DFT results

compound; system; functional; remark; nearest-neighbor distance from the molecule's Hf to inhibitor H [Å]; height of the precursor's Hf relative to the undisturbed layer's topmost non-H atom [Å]; net Bader charge on the adsorbed molecule [e]
bare W(110); "HfCl4 adsorbed on a full inhibitor layer of butanethiol (bound by BuSH → C4H9S* + ½ H2; 6.1 per nm²), 1.48 nm² cell"; r2SCAN+rVV10; -; 2.95; 3.6; -0.07
clean (0001) surface of ruthenium; "tetrakis(dimethylamido)hafnium adsorbed on a full inhibitor layer of butylsilane (bound by SiH3(nBu) → SiC4H10* + H2; 6.3 per nm²), 1.57 nm² cell"; r2SCAN+rVV10; the reference layer relaxed to a lower form; 3.46; 4.1; 0.02
a-HfO2 with a surface OH coverage of 6.7 per nm²; "HfCl4 adsorbed on a full inhibitor layer of pinacolborane (bound by HBpin + H* → BC6H12O2* + H2; 3.3 per nm²), less one molecule per cell,, 1.19 nm² cell"; r2SCAN+rVV10; "it binds more strongly between the inhibitors; one patch of a glass that a learned potential made"; 3.18; -1.1; 0.01
hydroxylated wurtzite ZnO(0001), with 5.6 bridging OH per nm²; "tetrakis(dimethylamido)hafnium adsorbed on a full inhibitor layer of aniline (bound by aniline + OH* → C6H6N* + H2O; 4.9 per nm²), less one molecule per cell,, 1.44 nm² cell"; r2SCAN+rVV10; the polar slab has an unscreened field; 3.20; 3.2; 0.01
clean (111) surface of platinum; "tetrakis(dimethylamido)hafnium adsorbed on a full inhibitor layer of butanal (bound by butanal → C4H7O* + ½ H2; 5.4 per nm²), 1.67 nm² cell"; r2SCAN+rVV10; the reference layer relaxed to a lower form; 3.37; 3.7; 0.02
uncovered cubic TaN(100) in a distorted form; "tetrakis(dimethylamido)hafnium adsorbed on a full inhibitor layer of aniline (bound by aniline → C6H6N* + ½ H2; 3.9 per nm²), 1.54 nm² cell"; r2SCAN+rVV10; "its electronic state is in doubt; the ideal slab's distortion is peculiar to this cell"; 3.29; 3.1; 0.00
clean (111) face of CoSi2 exposing a Si-Co-Si triple layer; "tetrakis(dimethylamido)hafnium adsorbed on a full inhibitor layer of butanethiol (bound by BuSH → C4H9S* + H*; 3.6 per nm²), less one molecule per cell,, 1.10 nm² cell"; r2SCAN+rVV10; -; 3.20; 0.3; 0.00